Q: What does PBE0-D3(BJ)//ωB97X-D3(BJ) give for the gas-phase dissociation Rh(acac)2 → Rh(acac) + acac (acac: acetylacetonato) (remark: not checked against measurements; a ground state's spin is unsure)?
A: The bond dissociation energy (BDE) at 0 K is 4.03 eV.

Task: estimate the ωB97M-V//ωB97X-D3(BJ) result for the gas-phase dissociation PdCp(OH) → Pd(OH) + Cp (remark: not checked against measurements; a ground state's spin is unsure).
Answer: bond dissociation energy (BDE) at 0 K 2.05 eV

Task: estimate the ωB97M-V//ωB97X-D3(BJ) result for the gas-phase dissociation WF5(NEt2) → WF5 + NEt2 (remark: not checked against measurements).
Answer: bond dissociation energy (BDE) at 0 K 2.97 eV

Task: estimate the ωB97M-V//ωB97X-D3(BJ) result for the gas-phase dissociation TeEtCl → TeCl + C2H5 (remark: not checked against measurements).
Answer: bond dissociation energy (BDE) at 0 K 2.15 eV

Task: estimate the ωB97M-V//ωB97X-D3(BJ) result for the gas-phase dissociation IrS → Ir + S (remark: not checked against measurements; includes a large, rough spin-orbit shift).
Answer: bond dissociation energy (BDE) at 0 K 4.05 eV

Q: What does ωB97M-V//ωB97X-D3(BJ) give for the gas-phase dissociation Si(NMe2)(OMe) → Si(NMe2) + OCH3 (remark: not checked against measurements)?
A: The bond dissociation energy (BDE) at 0 K is 4.60 eV.

Task: estimate the PBE0-D3(BJ)//ωB97X-D3(BJ) result for the gas-phase dissociation GaMe(nPr) → GaMe + nPr (remark: not checked against measurements).
Answer: bond dissociation energy (BDE) at 0 K 1.25 eV

Q: What does r2SCAN-D4//ωB97X-D3(BJ) give for the dissociation of VO2Cl into VO2 and Cl in the gas phase (remark: not checked against measurements)?
A: The bond dissociation energy (BDE) at 0 K is 4.48 eV.

Task: estimate the PBE0-D3(BJ)//ωB97X-D3(BJ) result for the dissociation of TaOF2 into TaOF and F in the gas phase (remark: not checked against measurements).
Answer: bond dissociation energy (BDE) at 0 K 6.63 eV

Q: What does r2SCAN-D4//ωB97X-D3(BJ) give for the gas-phase dissociation SnCl2(OMe) → SnCl2 + OCH3 (remark: not checked against measurements)?
A: The bond dissociation energy (BDE) at 0 K is 1.32 eV.

Task: estimate the B2GP-PLYP-D3(BJ)//ωB97X-D3(BJ) result for the gas-phase dissociation SnCl3(StBu) → SnCl2(StBu) + Cl (remark: not checked against measurements).
Answer: bond dissociation energy (BDE) at 0 K 3.54 eV

Task: estimate the r2SCAN-D4//ωB97X-D3(BJ) result for the gas-phase dissociation ReO2(NMe2) → ReO2 + NMe2 (remark: not checked against measurements).
Answer: bond dissociation energy (BDE) at 0 K 4.34 eV

Task: estimate the PBE0-D3(BJ)//ωB97X-D3(BJ) result for the gas-phase dissociation IrCp(C2H4)2 → Ir(C2H4)2 + Cp (remark: not checked against measurements).
Answer: bond dissociation energy (BDE) at 0 K 3.74 eV

Q: What does CCSD(T)//ωB97X-D3(BJ) give for the gas-phase dissociation Si(O)MeF → SiOF + CH3 (remark: not checked against measurements)?
A: The bond dissociation energy (BDE) at 0 K is 3.77 eV.

Q: What does CCSD(T)//ωB97X-D3(BJ) give for the gas-phase dissociation MnCl(CO)2 → MnCl(CO) + CO (remark: not checked against measurements; spin-contaminated)?
A: The bond dissociation energy (BDE) at 0 K is 0.63 eV.

Q: What does r2SCAN-D4//ωB97X-D3(BJ) give for the unimolecular gas-phase decomposition of In(OSiH3) to In + SiH3O (remark: not checked against measurements)?
A: The bond dissociation energy (BDE) at 0 K is 4.30 eV.

Task: estimate the B2GP-PLYP-D3(BJ)//ωB97X-D3(BJ) result for the gas-phase dissociation WOCl → WCl + O (remark: not checked against measurements).
Answer: bond dissociation energy (BDE) at 0 K 7.78 eV

Task: estimate the B2GP-PLYP-D3(BJ)//ωB97X-D3(BJ) result for the gas-phase dissociation AlHMe → AlH + CH3 (remark: not checked against measurements).
Answer: bond dissociation energy (BDE) at 0 K 1.94 eV

Q: What does PBE0-D3(BJ)//ωB97X-D3(BJ) give for the gas-phase dissociation YCl2(OMe) → YCl(OMe) + Cl (remark: not checked against measurements)?
A: The bond dissociation energy (BDE) at 0 K is 5.21 eV.

Task: estimate the CCSD(T)//ωB97X-D3(BJ) result for the dissociation of ZrOF into ZrO and F in the gas phase (remark: not checked against measurements; a ground state's spin is unsure).
Answer: bond dissociation energy (BDE) at 0 K 6.25 eV

Q: What does ωB97M-V//ωB97X-D3(BJ) give for the dissociation of TiCl2Br into TiClBr and Cl in the gas phase (remark: not checked against measurements)?
A: The bond dissociation energy (BDE) at 0 K is 4.35 eV.

Task: estimate the B2GP-PLYP-D3(BJ)//ωB97X-D3(BJ) result for the gas-phase dissociation BOCl2 → BCl2 + O (remark: not checked against measurements).
Answer: bond dissociation energy (BDE) at 0 K 5.70 eV

Q: What does r2SCAN-D4//ωB97X-D3(BJ) give for the dissociation of InH2F into InHF and H in the gas phase (remark: not checked against measurements)?
A: The bond dissociation energy (BDE) at 0 K is 2.79 eV.

Q: What does ωB97M-V//ωB97X-D3(BJ) give for bond breaking in a free WO molecule to give neutral W and O atoms (remark: not checked against measurements; includes a large, rough spin-orbit shift; a ground state's spin is unsure)?
A: The bond dissociation energy (BDE) at 0 K is 7.31 eV.